[HSE06] HgSeTe3Zn3 (Amm2), Ga_Zn (next to 1 Se and 3 Te), 1 in 12 (remark: doubtful: it includes the strain energy of another functional's geometry): substitution energy = 1.22 eV
[r2SCAN] Ta3Nb2VC6 (C2/m): shortest distance between two atoms = 2.175 Å
[MACE-MPA-0 (machine-learned potential)] AlCoCuTa (F-43m): volume = 13.5 Å³ per atom
[HSE06] Ir2La3PtSn3(10-10) surface (P-62m), 13.0 Å film: work function = 2.73 eV
[MACE-MPA-0 (machine-learned potential)] FeNi5Pd2 (I4/mmm): energy of formation = -0.02 eV per atom
[r2SCAN] GeMg6Si3Y4 (P1): volume = 22.2 Å³ per atom
[PBEsol] In2Se (P-3m1), (10-10) surface, 10.5 Å film: density of states within about 0.2 eV of the Fermi level = 0.227 states/eV per atom
[r²SCAN+rVV10] Fe14GaGe (Cmmm): density of states within about 0.4 eV of the Fermi level = 0.594 states/eV per atom, spin polarisation near the Fermi level = -40.85 %, largest spin moment on one atom = 2.832 μB
[PBEsol] BaMo3Te3(0001) surface (P63/m), 4.6 Å film: calculated smallest direct gap = 0.795 eV
[MS-B86bl] MgZrSb (I4/mmm), (001) surface, 22.1 Å film: work function = 3.39 eV
[HSE06] C3OSc8Se3 (R-3m), P_C, 1 in 6: density of states within about 0.4 eV of the Fermi level = 0.284 states/eV per atom
[DD-r²SCANH] Cd5S5SeZn (R3), Te_S (site 3 of 3), 1 in 10: calculated widest gap near the Fermi level = 2.121 eV, calculated gap between filled and empty levels = 2.121 eV
[HSE06] Ag8Pt(001) surface (I4/mmm), 6.0 Å film (remark: doubtful: it includes the strain energy of another functional's geometry): surface energy = 0.97 J/m²
[HSE06] tavorite-type FFeLiO4S, Te_S, 1 in 4: calculated widest gap near the Fermi level = 1.173 eV, calculated gap between filled and empty levels = 1.049 eV, net spin moment of the cell = 2 μB, largest spin moment on one atom = 4.058 μB
[PBEsol] AuC2K (P42/mmc): mean electron mass = 0.26 electron masses
[Stillinger-Weber (force field)] Cd2Zn3S2Se3 (Cm): volume = 23.5 Å³ per atom
[rVV10] Cd2Sn3ZnO6 (Cm), neutral Zn interstitial, 24-atom cell, from the pure elements: defect formation energy = 0.94 eV
[GW (G0W0@r²SCAN)] BiLiO6Sc2 (R3): calculated widest gap near the Fermi level = 4.044 eV, calculated gap between filled and empty levels = 4.044 eV
[LDA] In5Ga3TeSe7 (Pm), neutral Ga-on-Se antisite (site 4 of 7), 32-atom cell: calculated gap between filled and empty levels = 0.000 eV
[PBEsol] Ba3O9TaZr2 (P-3m1), Hf_Zr, 1 in 4: substitution energy = -0.12 eV
[r2SCAN] BiCl6CsMn (P312), Cs_i^{0}, 27-atom cell: net spin moment of the cell = 14 μB, largest spin moment on one atom = 4.494 μB
[r2SCAN] Br6CsMnSc(11-20) surface (P312), 3.4 Å film: electron affinity = 3.36 eV
[MACE-MPA-0 (machine-learned potential)] C40 NbSi2(0001) surface, 11.0 Å film: surface energy = 1.97 J/m²
[LDA] Ag2In (P-62m) (remark: doubtful: the k-mesh, or the interpolation on it, may be too coarse): density of states within about 0.4 eV of the Fermi level = 0.294 states/eV per atom
[HSE06] BrNaO2S(010) surface (P21/m), 8.2 Å film: calculated band gap = 2.39 eV
[PBEsol] NiPtRuV (Pmmm), Ti_V, 1 in 8: substitution energy = -1.15 eV
[vdW-DF-cx] Au8Ir (I4/mmm): density of states within about 0.4 eV of the Fermi level = 0.565 states/eV per atom
[PET-OMat-S (machine-learned potential)] MnP-type WP (Pnma), (010) surface, 9.7 Å film: surface energy = 1.87 J/m²
[PBEsol] CrCo5Ga4 (P4/mmm), (110) surface, 6.0 Å film: work function = 4.87 eV
[AM05] BiO3Sr (C2/c), Sn_Bi (site 2 of 2), 1 in 8: calculated widest gap near the Fermi level = 0.650 eV, calculated gap between filled and empty levels = 0.000 eV
[PBEsol] Au5Cu2(001) surface (C2/c), 3.6 Å film: work function = 4.89 eV
[PBEsol] AlBa2Zn2 (C2/m), Ag_Zn (9-fold site), 1 in 12: density of states within about 0.4 eV of the Fermi level = 0.776 states/eV per atom